a-SiO2 with 4.1 surface OH sites per nm², band of the Si-O stretch of O bonded to Ru and Si (the higher in wavenumber of 2 such; one mode per cell) at the reacting site after the step O-H* + O-Ru(C5H5)* → (O)2Ru* + CpH (earlier: RuCp2 binds at O-H and loses Cp as CpH), 1.5 nm² cell
functional: rev-vdW-DF2
remark: not checked against measurements; one small patch, and a learned potential made the glass; the product may have lower forms
infrared intensity (per cell, field normal to the surface): 150 km/mol